Simulation summary

gaseous MoF2⁻, anion of: molybdenum difluoride
functional: ωB97M-V//ωB97X-D3(BJ)
remark: a ground state's spin is unsure
2S+1 (ground state): 6

bare Si(100), with buckled dimers (p(2×2)), Al atom (bonded to 2 C and Cl, and to Si of the surface) of intact adsorbed AlMe2Cl, coverage 0.85 per nm²
functional: r2SCAN ΔSCF on r2SCAN+rVV10 geometries
remark: not checked against measurements; partly dissociated, with a bond stretched by over 18%; at best metastable, as a reacted form is lower
ΔE_B(Al 2p3/2) relative to gaseous Me2AlCl (reference Al bound to 2 C and Cl): -2.47 eV
initial-state part of the Al 2p3/2 shift (relative to Al bonded to 2 C and Cl in gaseous AlMe2Cl): -0.23 eV
final-state (screening) part of the Al 2p3/2 shift (relative to Al bonded to 2 C and Cl in gaseous AlMe2Cl): -2.24 eV

AlN, Si_Al-Mg_Al, ground-state configuration in each charge state
functional: DFT-HSE06
remark: not checked against measurements
(+1/0) thermodynamic transition level above the valence band edge: 0.24 eV
pressure derivative of the (+1/0) level position above the valence-band maximum: -5 meV/GPa
pressure coefficient of the depth of the (+1/0) charge transition level below the conduction band edge: 48 meV/GPa

an SnS-type monolayer of GeSe, at +2% strain along the armchair axis with the other axis held, in a form with the cell's two metals shifted opposite ways, on the polar form's lattice
functional: r2SCAN+rVV10
remark: not checked against measurements; the gap closes away from the polar form, so it's sensitive to the k-mesh
energy relative to the polar phase: 229.15 meV per 4-atom cell

gaseous CF3COMe, name: 1,1,1-trifluoroacetone
functional: ωB97X-D3(BJ)
maximum C–F bond length: 1.347 Å

Rh (fcc) sigma-3 (112)[11̄0] symmetric tilt grain boundary containing Si, 1 solute atom per 0.71 nm²
functional: DFT-PBEsol
remark: the same calculation in r2SCAN missed its lab check
E_seg at the most favorable segregation site, relative to a substitutional site in bulk Rh (negative if bound): -0.43 eV

reaction Co(iPr-amd)2* → Co(CH3CH(CH2)NC(CH3)NCH(CH3)CH3)(iPr-amd)* + H* on Co/Si-terminated CoSi(100), iPr-amd: N,N'-diisopropylacetamidinate
functional: optB88-vdW//rev-vdW-DF2
remark: the same calculation in rev-vdW-DF2 missed its lab check; close to its periodic image, so may depend on the cell's size; the barrier may be too low, as DFT didn't follow the whole path
E_a from the adsorbed reactant: 0.62 eV

non-crystalline InGaZnO₄, In atom (with a share of the trapped electrons; neighbours O at 2.10, 2.13 and 2.14 Å; nearest metal In at 2.79 Å; 2.74 Å from the defect) at interstitial H (charge -1; as a hydroxyl; nearest metals Zn at 2.4 Å, Ga at 2.5 Å, Ga at 2.5 Å, In at 2.7 Å and Zn at 3.2 Å)
functional: DFT-r2SCAN
remark: such values missed their lab check, which had only other elements; a learned potential made the glass; metals trap two of the electrons, and in HSE06 such forms are almost never as stable as charge +1; includes a lasting rearrangement of the glass; the sign means little, as η is near 1
C_Q (e²qQ/h) of ¹¹⁵In: -215 MHz
quadrupole asymmetry parameter η: 0.90

α-cristobalite SiO₂(101) with single silanols (one OH per surface Si) at 4.9 per nm², reaction O-H* + SiMe3(NMe2) → O-SiMe2(NMe2)* + CH4 (first ligand exchange), 1.63 nm² surface cell
functional: HSE06-D3(BJ)//r2SCAN+rVV10
remark: r2SCAN+rVV10 missed its lab check on barriers; a higher saddle may lie on the way
activation energy from the adsorbed state: 2.13 eV
relative energy of the transition state (zero = separated reactants): 1.13 eV
reverse activation energy from the adsorbed products: 3.12 eV

bare Ru(0001), (1,3-cyclohexadiene)(p-cymene)ruthenium adsorbed on a full inhibitor layer of bis(dimethylamino)dimethylsilane (bound by SiMe2(NMe2)2 → SiC6H17N2* + ½ H2; 1.9 per nm²), less one molecule per cell,, 1.57 nm² cell, gas at 10 Pa
functional: transition-state theory on rev-vdW-DF2//r2SCAN+rVV10
remark: not checked against measurements; it binds more strongly between the inhibitors; rates may be too high at low temperature; with estimated vibrations
lg θ_eq for molecular adsorption at 250 °C, with no reactions considered: -4.3

isolated system of one neutral sodium atom and one neutral cadmium atom, energetically lowest electronic state obtained
functional: scalar-relativistic r2SCAN
energy difference ΔE between the second-lowest and lowest electronic configurations found at a separation of 1.6 Å: 0.07 eV
energy difference ΔE between the second-lowest and lowest electronic configurations found at a separation of 1.8 Å: 0.21 eV
energy difference ΔE between the second-lowest and lowest electronic configurations found at a separation of 2 Å: 0.36 eV
energy difference ΔE between the second-lowest and lowest electronic configurations found at a separation of 2.2 Å: 0.52 eV
energy difference ΔE between the second-lowest and lowest electronic configurations found at a separation of 2.4 Å: 0.68 eV
energy difference ΔE between the second-lowest and lowest electronic configurations found at a separation of 2.6 Å: 0.84 eV

gas-phase proton-transfer reaction NbI₅ + HCl → NbClI₄ + HI
functional: CCSD(T)//ωB97X-D3(BJ)
remark: the same calculation in ωB97M-V missed its lab check on transition metals' reaction enthalpies
ΔH of reaction at 298 K: -1.0 kJ/mol

hydroxylated monoclinic HfO₂(1̄11) surface (2.3 terminal OH/nm², 2.3 bridging OH/nm²), O atom (in C2H7HfNO; bonded to H and Hf) of the adsorbed product of the step (O)2Hf(NMe2)2* + H2O → (O)2Hf(NMe2)(OH)* + HNMe2 (earlier: Hf(NMe2)4 binds at O-H and loses NMe2 as HNMe2, then the grafted group loses NMe2 as HNMe2 to another O-H), coverage = 0.76/nm2
functional: HSE06 ΔSCF on r2SCAN+rVV10 geometries
remark: not checked against measurements; the product may have lower forms
O 1s BE shift from O with 2 bonded H neighbors in H₂O vapor: -3.29 eV

OH⁻-induced Si–H bond rupture in Si(SiH₃)F₂-H (a molecular model of silicon) in aqueous media, 3 additional explicit water molecules, 1 M etchant, associative mechanism
functional: ωB97M-V/SMD//B3LYP-D4
remark: this method missed its lab check; the change with temperature is unreliable
overall free-energy barrier ΔG‡ (80 °C, largest climb from the reactants or any earlier minimum): 78.3 kJ/mol
log₁₀(k_TST/s⁻¹) per bond (80 °C, [etchant] = 1 M): 1.3

RuAl in Pm-3m, Sn migration by the vacancy mechanism, on Al's site, paired with a vacancy of Al
functional: RPBE on r2SCAN geometries
remark: the same calculation in r2SCAN missed its lab check; a structure wasn't relaxed in its final electronic state; the vacancy wasn't relaxed in its final electronic state
diffusion activation energy at constant vacancy concentration: 2.73 eV

monoclinic (P21/c) Hf0.5Zr0.5O2 with Si on 6.25% of the cation sites, clamped to the polar phase's (001) plane at 0% biaxial strain, in its own lowest orientation, one quasi-random Hf15Zr15Si2O64 cell
functional: r2SCAN+rVV10
remark: not checked against measurements; the monoclinic phase is strongly distorted
one third of the trace of the static dielectric tensor at fixed strain: 18.4
static permittivity normal to the film at fixed strain, with its long axis in the film's plane and its twofold axis in the film's plane: 21.0
direction-averaged optical permittivity: 4.64
smallest principal static relative permittivity, strain-clamped: 15.8
intermediate principal clamped static permittivity ε^S: 18.2
largest principal low-frequency dielectric constant, clamped (fixed strain): 21.1